Calculated properties

a-SiO₂ slab with 4.1 surface OH per nm², reaction Ru(tmm)(CO)3 → Ru(tmm)(CO)2* + CO (Ru(tmm)(CO)3 = tricarbonyl(trimethylenemethane)ruthenium) at a full inhibitor layer of (dimethylamino)dimethyl(octyl)silane (bound by SiMe2(nOct)(NMe2) + H* → SiC10H23* + C2H7N; 2.8 per nm²), less one molecule per cell,, supercell area of 1.45 nm²
functional: rev-vdW-DF2//r2SCAN+rVV10
remark: not checked against measurements; one patch of a glass that a learned potential made; the reference layer relaxed to a lower form; the slab has a lower form
reaction energy from the separated reactants to the adsorbed products: 1.01 eV